Within DFT-PBEsol, neutral Cu in an interstitial position in Na6OTe2 in P-3m1, No. 164 (supercell size: 27 atoms) is found to have a net spin moment of the cell of 0.926 μB and a largest spin moment on one atom of 0.015 μB.
Rh replacing Al in nickel aluminum oxide in I41/amd, No. 141 (1/8 substitution) was studied in DFT-HSE06, where its net spin moment of the cell equals 8 μB and its largest spin moment on one atom equals 1.727 μB.
Ni substituting for Cu in Cu2ZnSiS2Se2 in C2 (1 in 8) was studied in N12, where its net spin moment of the cell equals 1 μB and its largest spin moment on one atom equals 0.616 μB.
Within DFT-PBEsol, a neutral vacancy on the Hg sublattice in ordered Cd0.75Hg0.25Se in Pm, No. 6 (supercell size: 32 atoms) (remark: doubtful: the moment doesn't fit the electron count, so bands are partly filled on this k-mesh) is found to have a net spin moment of the cell of 1.001 μB and a largest spin moment on one atom of 0.133 μB.
Rh substituting for Ni in L12 Ni3Fe in Pm-3m (1 in 24) was studied in HSE03 (remark: doubtful), where its net spin moment of the cell equals 47.3 μB.
Within DFT-PBEsol, F replacing O (site 5 of 5) in Li4TeO5 in P-1, No. 2 (1/20 substitution) is found to have a net spin moment of the cell of 1 μB and a largest spin moment on one atom of 0.189 μB.
Pb substituting for In (site 1 of 2) in In2GaAl3P6 in P3m1 (1 in 6) was studied in MS1 (remark: doubtful), where its net spin moment of the cell equals 0.993 μB.
Within PBEsol+U, Sc substituting for Ca in CaCr2O6 in C2/m (1 in 4) is found to have a net spin moment of the cell of 9 μB and a largest spin moment on one atom of 1.504 μB.
Bi replacing Te in ordered WSe1.5Te0.5 in Pmm2, No. 25 (1/4 substitution) was studied in r2SCAN+rVV10 (remark: doubtful: the moment doesn't fit the electron count, so bands are partly filled on this k-mesh), where its net spin moment of the cell equals 0.875 μB and its largest spin moment on one atom equals 0.173 μB.
Sb replacing Se in P2Se in P21/m, No. 11 (1/8 substitution) was studied in rVV10 (remark: doubtful), where its net spin moment of the cell equals 0.410 μB and its largest spin moment on one atom equals 0.079 μB.
Within DFT-PBEsol, Fe replacing Si in tribarium silicate in I4/mcm, No. 140 (1/4 substitution) is found to have a net spin moment of the cell of 4 μB and a largest spin moment on one atom of 2.740 μB.
Within PBEsol+U, Co replacing vanadium in kagome-staircase nickel orthovanadate (1/4 substitution) is found to have a net spin moment of the cell of 16 μB and a largest spin moment on one atom of 3.049 μB.
A neutral Cu vacancy in CuInAl4O8 in F-43m (56-atom cell) was studied in DFT-r2SCAN, where its net spin moment of the cell equals 1 μB and its largest spin moment on one atom equals 0.279 μB.
A neutral Zn-on-V antisite (7-fold site) in ZnV2O6 in Amm2 (36-atom cell) was studied in optPBE-vdW, where its net spin moment of the cell equals 1 μB and its largest spin moment on one atom equals 1.220 μB.
Ru replacing Zn in orthorhombic zinc silicon nitride (doped with 25% ruthenium) was studied in r2SCAN+D3(BJ), where its net spin moment of the cell equals 2 μB and its largest spin moment on one atom equals 1.278 μB.
Sb on a lattice site in alpha-cobalt in P63/mmc, No. 194 (1/36 substitution) was studied in r2SCAN+rVV10 (remark: doubtful), where its net spin moment of the cell equals 60.39 μB.